4H-SiC, phosphorus substitutional on silicon neighboring a vacancy on the silicon sublattice (PSi–VSi), h and k Si sites, moment 3 μB for q = 0 and 2 μB for q = -1, metastable structure for q = 0 by r2SCAN + one-dimensional multiphonon theory with HSE06 coupling (remark: other routes probably dominate; such values missed their lab check badly, and real capture can be far faster) -> hole capture cross-section σ_p at room temperature via direct multiphonon emission, defect charge q = -1 before capture 3.2e-19 cm²
GaN(0001) with three Cl for every four top Ga atoms, one impact of a neutral 35 eV Ar atom, normal incidence, aimed 0.1 Å from the highest atom (Cl), path passing 0.13 Å from Cl 2.1 Å above the top and 0.40 Å from Ga at the top, slab at 0 K, at peak force on the projectile by r2SCAN molecular dynamics (remark: one trajectory, not a mean) -> force F exerted on the projectile 49.7 eV/Å, projectile–Cl nearest-neighbor distance 1.48 Å, projectile depth below the topmost host atom (negative if above) -3.34 Å, kinetic energy (KE) of the impinging particle 9.59 eV
low-cristobalite SiO2(101) (single-silanol coverage: 4.9 nm⁻²), band of the Si-O stretch of O bonded to Si and Sn (mixed with the Sn-O stretch of O bonded to Si and Sn; one mode per cell) at the reacting site after the step Sn-O-H* + HfCl4 → Sn-O-HfCl3* + HCl (earlier: SnCl4 binds at O-H and loses Cl as HCl, then H2O replaces the grafted group's Cl with OH, releasing HCl (three times)), simulation cell of 1.6 nm² by rev-vdW-DF2 (remark: not checked against measurements; the product may have lower forms) -> I_IR per cell (E ⊥ surface) 230 km/mol
In-Ga-Zn oxide (amorphous, 3:2:1 metal atomic ratio), O atom (bonded to 1 In, 1 Ga and 1 Zn; 2.74 Å from the defect) at an O vacancy with one H 3.5 Å away (charge -1; as H on metal; the missing O was bonded to 1 Ga and 3 Zn; the metals nearest to the vacant site are Zn at 1.5 Å, Ga at 1.7 Å, Zn at 2.0 Å, In at 3.3 Å and Ga at 3.5 Å) by HSE06 on r2SCAN geometries (remark: such values missed their lab check; a learned potential made the glass; metals trap two of the electrons, and in HSE06 such forms are almost never as stable as charge +1) -> ¹⁷O C_Q 3.86 MHz
ordered Hf0.5Zr0.5O2 (Pc, #7), carbon substitutional on oxygen (CO), O site, 2 Hf + 2 Zr neighbours at a mean 2.19 Å, net moment 0 μB at charge +2 and 1 μB at charge +1, metastable form at charge +2 by HISS + one-dimensional multiphonon theory with HSE06 coupling (remark: one charge is never the lowest (negative U); other routes probably dominate; depends on where the coupling is taken; such values missed their lab check badly, and real capture can be far faster) -> direct MPE electron capture cross section at room temperature (initial charge +2) 9.4e-20 cm²
NH2/NH-terminated β-Si3N4(0001) (6.0 NH2 nm⁻², 6.0 NH nm⁻²), band of the bend of NH bonded to two Si (2 modes per cell) at the reacting site before the step Ru(dmbd)(CO)3 → Ru(dmbd)(CO)2* + CO (dmbd = 2,3-dimethylbutadiene), simulation cell of 1.5 nm² by r2SCAN+rVV10 (remark: such values missed their lab check in r2SCAN+rVV10) -> intensity-weighted average harmonic wavenumber 1215 cm-1, harmonic wavenumber with deuterium substituted for hydrogen 1031 cm-1
CH3CHOH adsorbed on O-precovered Mo(110) with 10.7 O atoms per nm², A = 1.12 nm² by rev-vdW-DF2 (remark: the layer has a lower arrangement that the search missed) -> shortest C–Mo bond length between adsorbate and surface 2.28 Å, shortest O–Mo bond length between adsorbate and surface 2.26 Å, d(C–H) in the adsorbate 1.10 Å, C–C bond length in the adsorbate 1.51 Å, d(C–O) in the adsorbate 1.46 Å, d(O–H) in the adsorbate 0.99 Å
In-Ga-Zn oxide (amorphous, 1:4:1 metal atomic ratio), O atom (bonded to 3 Ga; 3.73 Å from the defect) at interstitial H (charge +1; as a hydroxyl; nearest metals Ga at 2.4 Å, Ga at 2.4 Å, Zn at 2.4 Å, Ga at 2.8 Å and Zn at 3.1 Å) by LAK on r2SCAN geometries (remark: such values missed their lab check; a learned potential made the glass; the sign means little, as η is near 1) -> ¹⁷O C_Q 3.09 MHz
a-InZnO (In:Zn = 1:5), Zn atom (bonded to 4 O; 2.80 Å from the defect) at an O vacancy holding two H (charge 0; as two H on metals; the missing O was bonded to 2 In and 2 Zn; nearest metals Zn at 2.1 Å, Zn at 2.1 Å, In at 2.2 Å, In at 2.8 Å and Zn at 3.2 Å) by r²SCAN (remark: not checked against measurements; a learned potential made the glass; with the core hole its sign may differ) -> initial-state ΔBE(Zn 1s) vs. the Zn mean in the defect-free film -0.32 eV, ΔE_B(Zn 1s, initial state) with respect to the same site in the defect-free cell -0.09 eV
the reaction ZrHBr3* + H* → ZrBr3* + H2* on Al-terminated D023-ZrAl3(110) by optB88-vdW//rev-vdW-DF2 (remark: this method puts whole depositions too far uphill) -> energy of reaction with all species adsorbed separately 1.02 eV
Ti(N(CH3)2)2Cl adsorbed on Al-terminated Al3Ti(110) precovered with 8.6 C per nm², A = 1.4 nm² by rev-vdW-DF2 (remark: the surface itself rearranges; the layer rearranges into a higher form than its reference, and a lower one may exist; an adsorbed state may be short-lived; the layer has a lower arrangement that the search missed; may include a further rebuilding of the surface) -> shortest bond between an Ti atom of the adsorbate and an Ti atom of the surface 2.64 Å, shortest Ti–Al bond length between adsorbate and surface 2.75 Å, shortest N–Al bond length between adsorbate and surface 1.91 Å, shortest Cl–Al bond length between adsorbate and surface 2.33 Å, maximum Ti–N bond distance in the adsorbate 2.19 Å, maximum C–N bond distance in the adsorbate 1.48 Å
Si vacancy near the interface of a HfO2/SiO2 bilayer on Si0.75Ge0.25(001) strained to match Si, d = 1.6 Å from interface 4 into Si0.75Ge0.25, bottom (001) face of Si0.75Ge0.25 facing SiO2, 4-fold Si coordination by r²SCAN (remark: one site in one model; includes a wider rearrangement of the stack; not converged with the cell's size; the same calculation in HSE06 missed its lab check) -> thermodynamic charge-state transition energy (0/-1) from the valence band top of Si0.75Ge0.25 0.22 eV
amorphous HfO2 on amorphous InGaZnO4, Ga vacancy with added 2 H (charge -1; 4.0 Å into the amorphous InGaZnO4 from the interface; nearest its centre are In at 0.4 Å, O at 2.0 Å and O at 2.1 Å) in a stack by PBEsol on HSE06 geometries (remark: atoms' shifts narrowly missed their lab check; one small model of the interface; includes a wider rearrangement of the stack; the passivant doesn't stay bonded at the defect) -> initial-state shift in the 3d binding energy of one indium atom caused by the defect centered 4.6 Å away -0.05 eV, initial-state shift in the 1s binding energy of one oxygen atom caused by the defect centered 4.7 Å away 0.78 eV, initial-state shift in the 3d binding energy of one indium atom caused by the defect centered 4.7 Å away 0.23 eV, initial-state shift in the 2p binding energy of one zinc atom caused by the defect centered 5.0 Å away 0.46 eV, initial-state shift in the 2p binding energy of one gallium atom caused by the defect centered 5.1 Å away -0.14 eV, defect-induced initial-state O 1s binding-energy shift for one atom 5.4 Å from the defect center (lower-valued of 2 site types at that distance) -0.20 eV
CuCl2(001), top Cu atom (originally bonded to 4 Cl) carrying 1 PEt3, 1.67 nm² cell by r2SCAN+rVV10 (remark: a lower magnetic state may exist; a state may be metastable) -> Bader net atomic charge (NAC) of Cu 0.83 e, Q_Bader(ligands, total) 0.48 e, outward shift of the Cu atom 1.54 Å, minimum Cu-surface bond length 2.29 Å, number of surface atoms still bonded to the Cu atom 4
In-Ga-Zn oxide (amorphous, 2:3:1 metal atomic ratio), O atom (neighbours Ga at 1.84 Å (which has 4 O), Ga at 1.87 Å (4 O), In at 2.17 Å (5 O); 2.86 Å from the defect) at an O vacancy (charge +2; the missing O was bonded to 2 Ga and 1 Zn; nearest metals Zn at 2.2 Å, In at 2.5 Å, Ga at 2.7 Å, Ga at 3.0 Å and Zn at 3.2 Å), 1 eV smearing, energy calibration from the experimental ZnO peak position by r2SCAN with half a core hole (remark: such values missed their lab check; a learned potential made the glass) -> O K-edge absorption threshold (taken at a cross-section of 0.25 Mb) 532.74 eV, centre of gravity of the oxygen K-edge X-ray absorption spectrum over 528–548 eV 538.77 eV, energy position of peak 1 of 2 in the O K-edge X-ray absorption near-edge structure 536.2 eV, photon energy of O K-edge absorption peak 2 of 2 542.5 eV
amorphous In-Zn oxide (In:Zn = 1:2), O atom (bonded to 3 In; 3.58 Å from the defect) at an O vacancy holding one H (charge -1; as H on metal; the missing O was bonded to 2 In and 2 Zn; nearest metals Zn at 1.9 Å, In at 2.1 Å, Zn at 2.4 Å, In at 2.5 Å and Zn at 2.9 Å) by LAK on r2SCAN geometries (remark: such values missed their lab check; a learned potential made the glass; it may ionize in a larger cell; metals trap two of the electrons, and in HSE06 such forms are almost never as stable as charge +1; includes a lasting rearrangement of the glass) -> ¹⁷O C_Q 4.85 MHz